First-principles data

When VHfTaS6 in P3m1 (+2% uniaxial strain along [1-100], other dimensions held) is calculated with PBE+D3(BJ), the N(E) within ~0.2 eV of E$_F$ is 0.356 states/eV per atom, the spin polarization around the Fermi energy is 41.88 %, the largest single-site spin moment (m$_{max}$) is 1.137 Bohr magnetons, the strain-induced change in total energy is 3.217 meV atom⁻¹ and the stress along the uniaxial loading direction (positive for tension) is 2.853 GPa.
When Pb2CuB2O6 in R-3m (at 12 GPa) is calculated with DFT-r2SCAN, the magnetic moment is 0.09 Bohr magnetons per atom.
We ran DFT-PBE on cubic NaMnF$_3$ in Pm$\bar{3}$m (remark: not the ground state; doubtful: the gap is so narrow that the bands may be inverted) and found that its electron effective mass m* is 0.54 m₀.
We ran PET-OMat-S (machine-learned potential) on trigonal AgCuCl$_2$ in P3m1 ((0001) plane strained biaxially by +1.2%) (remark: without LO-TO splitting) and found that its highest-frequency Γ mode without LO–TO splitting is 229 cm⁻¹.
We ran PBE+D3(BJ) on Zn2BiBr in R3m (remark: doubtful) and found that its mean Fermi speed is 3.545 10⁵ m/s.
When GaAl5N6 in P31m (+2% biaxial strain in the (11-20) plane, other dimensions held) is calculated with PBEsol+D3, the calculated energy band gap is 3.38 eV.
We ran rVV10 on a two-dimensional (2D) nanosheet of Pt$_2$ZrTiS$_8$ and found that its directionally averaged hole effective mass (harmonic mean) is 0.601 m₀.
When a two-dimensional (2D) nanosheet of AlI$_3$ (strained +3% along both in-plane axes) is calculated with DFT-r2SCAN, the EA is 3.70 eV.